Simulation summary

We ran DFT-r2SCAN on YCuSeS (P3m1) and found that its wavenumber ν̃ of the most intense IR line is 227 cm⁻¹, its infrared intensity IIR of the strongest IR-active phonon is 609 km/mol, its sum of IR intensities is 1277 km/mol and its highest polar LO phonon frequency is 345 cm⁻¹.
We ran DFT-r2SCAN on potassium monofluorophosphate (Pnma) and found that its wavenumber ν̃ of the most intense IR line is 1171 cm⁻¹, its infrared intensity IIR of the strongest IR-active phonon is 681 km/mol, its sum of IR intensities is 2457 km/mol and its highest polar LO phonon frequency is 1231 cm⁻¹.
When TcO3F (P21/c) is calculated with r²SCAN+rVV10 and r²SCAN, the wavenumber ν̃ of the most intense IR line is 886 cm⁻¹, the infrared intensity IIR of the strongest IR-active phonon is 733 km/mol, the sum of IR intensities is 2141 km/mol and the highest polar LO phonon frequency is 1028 cm⁻¹.
When FeTe6O13 (P-1) is calculated with r²SCAN+U and HSE06, the wavenumber ν̃ of the most intense IR line is 312 cm⁻¹, the infrared intensity IIR of the strongest IR-active phonon is 1691 km/mol, the sum of IR intensities is 19693 km/mol and the highest polar LO phonon frequency is 786 cm⁻¹.
When lanthanum borogermanate stillwellite (P31) is calculated with DFT-r2SCAN, the wavenumber ν̃ of the most intense IR line is 721 cm⁻¹, the infrared intensity IIR of the strongest IR-active phonon is 998 km/mol, the sum of IR intensities is 6667 km/mol and the highest polar LO phonon frequency is 1104 cm⁻¹.
When strontium palladium chromium oxide (SrPdCr2O8) (P-3) is calculated with r²SCAN and HSE06, the wavenumber ν̃ of the most intense IR line is 868 cm⁻¹, the infrared intensity IIR of the strongest IR-active phonon is 6209 km/mol, the sum of IR intensities is 8658 km/mol and the highest polar LO phonon frequency is 1002 cm⁻¹.
When silver copper iron oxide (AgCuFe2O4) (P-6m2) is calculated with r²SCAN+U and HSE06, the wavenumber ν̃ of the most intense IR line is 337 cm⁻¹, the infrared intensity IIR of the strongest IR-active phonon is 3980 km/mol, the sum of IR intensities is 5492 km/mol and the highest polar LO phonon frequency is 714 cm⁻¹.
We ran DFT-r2SCAN on magnesium zinc cobalt sulfide (MgZnCo4S8) (F-43m) and found that its wavenumber ν̃ of the most intense IR line is 429 cm⁻¹, its infrared intensity IIR of the strongest IR-active phonon is 320 km/mol, its sum of IR intensities is 1168 km/mol and its highest polar LO phonon frequency is 431 cm⁻¹.
We ran r²SCAN and HSE06 on CsNiC2N2Br (I4/mmm) and found that its wavenumber ν̃ of the most intense IR line is 2183 cm⁻¹, its infrared intensity IIR of the strongest IR-active phonon is 413 km/mol, its sum of IR intensities is 769 km/mol and its highest polar LO phonon frequency is 2188 cm⁻¹.
When potassium yttrium telluride (KYTe2) (R-3m) is calculated with r²SCAN+rVV10 and r²SCAN, the wavenumber ν̃ of the most intense IR line is 131 cm⁻¹, the infrared intensity IIR of the strongest IR-active phonon is 653 km/mol, the sum of IR intensities is 805 km/mol and the highest polar LO phonon frequency is 197 cm⁻¹.
We ran DFT-r2SCAN on Sm2Sn2O7 (Fd-3m) and found that its wavenumber ν̃ of the most intense IR line is 354 cm⁻¹, its infrared intensity IIR of the strongest IR-active phonon is 4733 km/mol, its sum of IR intensities is 8581 km/mol and its highest polar LO phonon frequency is 680 cm⁻¹.
We ran DFT-r2SCAN on silver magnesium rhodium fluoride (AgMgRhF6) (P-31c) and found that its wavenumber ν̃ of the most intense IR line is 433 cm⁻¹, its infrared intensity IIR of the strongest IR-active phonon is 866 km/mol, its sum of IR intensities is 1977 km/mol and its highest polar LO phonon frequency is 571 cm⁻¹.
When La2Mo3O12 (P-421m) is calculated with DFT-r2SCAN, the wavenumber ν̃ of the most intense IR line is 833 cm⁻¹, the infrared intensity IIR of the strongest IR-active phonon is 4150 km/mol, the sum of IR intensities is 15416 km/mol and the highest polar LO phonon frequency is 987 cm⁻¹.
We ran DFT-r2SCAN on K2ZnSi2O6 (C2221) and found that its wavenumber ν̃ of the most intense IR line is 990 cm⁻¹, its infrared intensity IIR of the strongest IR-active phonon is 1134 km/mol, its sum of IR intensities is 5966 km/mol and its highest polar LO phonon frequency is 1079 cm⁻¹.
We ran r²SCAN+rVV10 and r²SCAN on GeAs4Se8 (F-43m) and found that its wavenumber ν̃ of the most intense IR line is 168 cm⁻¹, its infrared intensity IIR of the strongest IR-active phonon is 1986 km/mol, its sum of IR intensities is 5295 km/mol and its highest polar LO phonon frequency is 272 cm⁻¹.
When sodium palladium carbide (Na2PdC2) (P-3m1) is calculated with DFT-r2SCAN, the wavenumber ν̃ of the most intense IR line is 324 cm⁻¹, the infrared intensity IIR of the strongest IR-active phonon is 288 km/mol, the sum of IR intensities is 643 km/mol and the highest polar LO phonon frequency is 525 cm⁻¹.
When MoDyO4Br (P-1) is calculated with DFT-r2SCAN, the wavenumber ν̃ of the most intense IR line is 739 cm⁻¹, the infrared intensity IIR of the strongest IR-active phonon is 1407 km/mol, the sum of IR intensities is 5574 km/mol and the highest polar LO phonon frequency is 980 cm⁻¹.
When gold vanadium selenide (Au3VSe4) (P-43m) is calculated with r²SCAN+rVV10 and r²SCAN, the wavenumber ν̃ of the most intense IR line is 111 cm⁻¹, the infrared intensity IIR of the strongest IR-active phonon is 78.2 km/mol, the sum of IR intensities is 204 km/mol and the highest polar LO phonon frequency is 283 cm⁻¹.
When orthorhombic BeSiN2 (Pna21) is calculated with DFT-r2SCAN, the wavenumber ν̃ of the most intense IR line is 783 cm⁻¹, the infrared intensity IIR of the strongest IR-active phonon is 728 km/mol, the sum of IR intensities is 4583 km/mol and the highest polar LO phonon frequency is 1105 cm⁻¹.
We ran r²SCAN+rVV10 and r²SCAN on CuC2NH2Br (P-1) and found that its wavenumber ν̃ of the most intense IR line is 1442 cm⁻¹, its infrared intensity IIR of the strongest IR-active phonon is 159 km/mol, its sum of IR intensities is 393 km/mol and its highest polar LO phonon frequency is 3177 cm⁻¹.
We ran DFT-r2SCAN on silver zinc indium sulfide (AgZn2InS4) (I-42m) and found that its wavenumber ν̃ of the most intense IR line is 246 cm⁻¹, its infrared intensity IIR of the strongest IR-active phonon is 773 km/mol, its sum of IR intensities is 2139 km/mol and its highest polar LO phonon frequency is 356 cm⁻¹.
When sodium thiosulfate (P21/c) is calculated with DFT-r2SCAN, the wavenumber ν̃ of the most intense IR line is 1118 cm⁻¹, the infrared intensity IIR of the strongest IR-active phonon is 602 km/mol, the sum of IR intensities is 2687 km/mol and the highest polar LO phonon frequency is 1175 cm⁻¹.
When ScBa2O3F (I4mm) is calculated with DFT-r2SCAN, the wavenumber ν̃ of the most intense IR line is 306 cm⁻¹, the infrared intensity IIR of the strongest IR-active phonon is 1931 km/mol, the sum of IR intensities is 5153 km/mol and the highest polar LO phonon frequency is 601 cm⁻¹.
We ran DFT-r2SCAN on elpasolite dipotassium sodium hexafluoroaluminate and found that its wavenumber ν̃ of the most intense IR line is 590 cm⁻¹, its infrared intensity IIR of the strongest IR-active phonon is 1235 km/mol, its sum of IR intensities is 2124 km/mol and its highest polar LO phonon frequency is 666 cm⁻¹.